First-principles data

Crystal; Space group; Case; Functional; Computed band gap Eg [eV]
SrPbTe₂ (112̄0) surface; No. 166; slab thickness = 9.4 Å; HSE06@PBE; 2.14